Compound; Space group; System; Theory; Remark; Result
thermal ALD of RuSi on Ru/Si-terminated CsCl-type RuSi(110) from RuH2(PF3)4, then Si3H8; -; doses: 10 Pa for 2 s then 100 Pa for 10 s, with 5 s purges; a mean-field microkinetic model on optB88-vdW//rev-vdW-DF2 (worse than guessing on published processes); "this model missed its lab check; growth from the precursor alone may be false; self-limited growth, off the film's composition; growth that counts as self-limited may still rise with the dose"; "net number of Ru atoms deposited per unit area per cycle at 300 °C 5.0 atoms/nm²; net number of Si atoms deposited per unit area per cycle at 300 °C 7.5 atoms/nm²"
single adatom of Cu on Mo(110) with one quarter of its top-layer sites taken by Al; -; -; r²SCAN+rVV10; "not checked against measurements; the added element's arrangement is assumed"; activation energy for adatom hopping along the easiest direction 0.399 eV
hcp ruthenium; P63/mmc; Zn substitutional (ZnRu); RPBE; the same calculation in PBEsol missed its lab check; "lowest principal value of the force dipole tensor (positive when it dilates the crystal) 0.5 eV; intermediate principal elastic dipole component (sign convention: positive = expansive) 0.5 eV; P1 (elastic dipole principal values ordered P1 ≥ P2 ≥ P3, positive for dilatation of the crystal) 3.1 eV"
amorphous SiO2 of ordinary density, built by bond switching; -; one H2O molecule, at one cell's lowest site, centred 2.11 Å from the nearest atom of the undisturbed glass, closest contact H to O 1.83 Å; PBE0-D3(BJ) on r²SCAN+rVV10 geometries; "not checked against measurements; the glass is a bond-switching model"; solution energy (relative to the free gas, negative if bound) -0.55 eV
the gas-phase reaction Al(CH3CH(CH2)CH3)2Cl → Al(CH3CH(CH2)CH3)(CH3)Cl + CH3CHCH2; -; -; RPBE//PBE0-D3(BJ); the same calculation in ωB97M-V missed its lab check on main-group barriers; enthalpy barrier at 298 K for one step 134.7 kJ mol⁻¹
antipolar Pbca ZrO2 co-doped with 12.5% Al and 6.25% Ti on the cation sublattice and charge-compensated by 3.12% vacancies on the O sublattice; -; cell and ions relaxed to zero stress, single Zr26Al4Ti2O62 SQS cell; GGA-PBEsol; not checked against measurements; "minimum pseudocubic lattice parameter 4.985 Å; middle pseudocubic lattice parameter 5.035 Å; longest edge of the pseudocubic cell 5.171 Å"
non-crystalline InGaZnO4; -; "Ga atom (bonded to 5 O; 3.82 Å from the defect) at interstitial H (charge -1; as H on metal; nearest metals Ga at 1.7 Å, Zn at 1.8 Å, Ga at 2.9 Å, Zn at 2.9 Å and Ga at 3.2 Å)"; r²SCAN; "not checked against measurements; a learned potential made the glass; usually not the lowest form at this charge; without the cell's charged background, about 0.2 eV higher per unit of positive charge; with the core hole its sign may differ"; "initial-state Ga 1s core-level binding energy shift relative to the Ga average in the defect-free film 0.34 eV; ΔEB(Ga 1s, initial state) with respect to the same site in the defect-free cell 0.01 eV"
aqueous cleavage of the Sn-O bond of Sn(CH3)(OH)2-OSn(OH)2CH3 (a cluster model of a tin-oxo resist) by two HF; -; with 3 extra waters treated explicitly, 1 mol L⁻¹ preassembled etchant, metal first coordinates the incoming group; ωB97M-V/SMD//B3LYP-D4; "this method missed its lab check; includes the metal's uptake of water; the metal may hold too few waters; forms with a further bridge, which can be much lower, were left out"; "electronic energy of the fourth transition state relative to the separated reactants (3 H transfers) -116.9 kJ/mol; electronic energy of the fourth intermediate relative to the separated reactants (with the bond whole and a new group other than water on the metal) -148.0 kJ/mol; ΔE_elec(separated reactants → TS5, Sn–O bond breaking) -106.1 kJ mol⁻¹; electronic energy of the post-reaction complex with respect to the separated reactants -121.4 kJ mol⁻¹"
diamond cubic silicon; Fd-3m; Sn substitutional neighboring a Zn substitutional (SnSi–ZnSi), charge -2, atom: Zn with 3 Si at 2.31 to 2.32 Å and 1 Sn at 2.52 Å, part of the defect; r²SCAN ΔSCF; "such values missed their lab check, which had only other elements; one k-point can split like atoms by about 0.3 eV"; "Zn 2p binding energy minus that of zinc substituting for silicon in charge state -2 0.04 eV; Zn 2p initial-state CLS vs. Zn_Si (q = -2) 0.03 eV; final-state relaxation contribution to the Zn 2p BE shift (reference: Zn on the Si sublattice at charge -2) 0.01 eV"
SiH3 adlayer on the Mo/Si-terminated (110) surface of tetragonal MoSi2; -; in-plane cell area 1.25 nm²; rev-vdW-DF2; not checked against measurements; "mean reaction energy per adsorbate for forming the adlayer from SiH4(g) and H2(g), at 0.8 nm⁻² -1.03 eV; mean reaction energy per adsorbate for forming the adlayer from SiH4(g) and H2(g), at 2.4 nm⁻² -1.06 eV; mean reaction energy per adsorbate for forming the adlayer from SiH4(g) and H2(g), at 3.2 nm⁻² -1.07 eV; mean reaction energy per adsorbate for forming the adlayer from SiH4(g) and H2(g), at 4.0 nm⁻² -1.07 eV; mean reaction energy per adsorbate for forming the adlayer from SiH4(g) and H2(g), at 4.8 nm⁻² -1.03 eV; mean reaction energy per adsorbate for forming the adlayer from SiH4(g) and H2(g), at 5.6 nm⁻² -0.99 eV"
m-HfO2(-111) fluorinated to 18.3 F per nm²; -; ligand transfer F* + Ga(CH3)3 → CH3* + GaF(CH3)2, which hands CH3 to a top Hf atom (originally bonded to 5 F and 3 O), surface area of 1.31 nm² per cell; transition-state theory on ωB97M-V//r²SCAN+rVV10; "r2SCAN+rVV10 missed its lab check on barriers; a lower path may exist; the products lie above the transition state; the starting site has a lower form; the surface is metastable, as it has a lower form"; "log10 of the reaction rate per free site (s⁻¹) from the gas at 1 Torr and 150 °C -3.2; log10 of the reaction rate per free site (s⁻¹) from the gas at 1 Torr and 250 °C -2.7; log10 of the reaction rate per free site (s⁻¹) from the gas at 1 Torr and 350 °C -2.4; log10 k (k in s⁻¹) at 150 °C, starting from the adsorbed state 2.4; log10 k (k in s⁻¹) at 250 °C, starting from the adsorbed state 4.0; log10 k (k in s⁻¹) at 350 °C, starting from the adsorbed state 5.2"
gaseous CH2FCF3; -; name: 1,1,1,2-tetrafluoroethane; B2GP-PLYP-D3(BJ)//ωB97X-D3(BJ); -; "IE_v 13.50 eV; first adiabatic ionization energy 12.01 eV"
wurtzite AlN with Zr on 6.25% of the cation sites and compensating vacancies on 2.08% of the cation sites; -; stress-free, one quasi-random Al44Zr3N48 cell, uniform polarization reversal through the layered hexagonal structure; GGA-PBEsol; not checked against measurements; "energy barrier for polarization reversal 131.4 meV per formula unit; ΔE between final and initial polarization states, E_final − E_initial, with dopants kept on their original sites 0.2 meV per formula unit; c-axis spontaneous polarization, half the polarization change on switching 124.2 μC cm⁻²"
(010) surface of β-Ga2O3, hydroxylated with 5.8 terminal and 5.8 bridging OH groups per nm², following adsorption of 0.7 HCl per nm²; -; surface area of 1.37 nm² per cell; r²SCAN+rVV10; -; "mean net atomic charge (Bader) before modification, surface Ga that gains 1 added Cl neighbours 2.00 e; mean Bader charge of surface Ga bonded to 1 added Cl, after modification 1.94 e; ⟨d(Ga–O)⟩ of the intact back bonds before modification for surface Ga bonded to 1 of the added Cl atoms 1.937 Å; avg. Ga-O back bond length, modified surface, intact bonds, surface Ga with 1 added Cl 1.928 Å"
dissociative electron ionisation of an isolated BF2(NH3) molecule giving neutral BF(NH3), F⁺ and 2 outgoing electrons; -; -; ωB97M-V//ωB97X-D3(BJ); "not checked against measurements; a ligand is only loosely held, with no true bond"; 0 K thermochemical threshold energy 22.85 eV
ruthenium aluminide; Pm-3m; Si atom occupying a Ru lattice site (SiRu), chemical-potential range limited by precipitation of the pure elements or by vacancies forming spontaneously, without other compounds as competing phases; RPBE on r²SCAN geometries; not checked against measurements; "heat of solution of bulk silicon at the Ru-rich limit 0.73 eV; heat of solution of bulk silicon at the Al-rich limit -0.54 eV"